Simulation summary

rev-vdW-DF2//r²SCAN+rVV10 gives the reaction SiH3CH3(g) → SiH2CH3* + H* (dissociative adsorption) at the two atoms of one dimer (bare Ge and bare Ge) on clean Si(001) 2×1 (slab model with a 2.36 nm² lateral cell) (remark: r2SCAN+rVV10 missed its lab check on barriers) a forward reaction barrier from the adsorbed state of 0.66 eV, a TS energy vs. separated reactants of 0.20 eV and an activation energy for the back reaction of 1.61 eV.
scalar-relativistic r²SCAN predicts that a free pair of neutral germanium and arsenic atoms (lowest state found, V(r)/(Z_1Z_2e²/4πε_0r)) (remark: not checked against measurements) has a screening function χ at an internuclear separation of 0.25 Å of 0.176, a screening function χ at an internuclear separation of 0.3 Å of 0.138, a screening function χ at an internuclear separation of 0.35 Å of 0.107, a screening function χ at an internuclear separation of 0.4 Å of 0.0842, a screening function χ at an internuclear separation of 0.45 Å of 0.0680 and a screening function χ at an internuclear separation of 0.5 Å of 0.0550.
PBEsol on HSE06 geometries predicts that a vacancy of Ga in InGaZnO4 (space group P2/m) (Ga and Zn ordered in rows, charge 0, spin 1/2, about C1 symmetry, nucleus: Ga with 4 O at 1.78 to 1.89 Å, 4.01 Å from the atom with the most spin) (remark: the state is in doubt) has a C_Q(⁶⁹Ga) of -21.8 MHz and a Voronoi spin population of the atom of 0.000 electrons.
r²SCAN+rVV10 predicts that OH adsorbed on bare β-Mo2N(001) (coverage 0.69 per nm², intact) (remark: the surface is metastable, as it has a lower form) has a surface deformation energy of 0.25 eV, an E(adsorbate in adsorbed geometry) − E(relaxed free adsorbate) of 0.00 eV, an adsorbate-surface interaction energy E_int at the adsorbed geometry of -4.22 eV, a nonlocal dispersion contribution to the adsorption energy of -0.10 eV, a ΔZPE_ads of 0.12 eV and a highest harmonic wavenumber of the adsorbate of 3789 cm-1.